We ran N12-SX on CrBrI$_2$ [Amm2, No. 38] (remark: not the ground state; doubtful: it includes the strain energy of another functional's geometry) and found that its total energy with respect to the Ama2 structure is -1.64 meV per atom.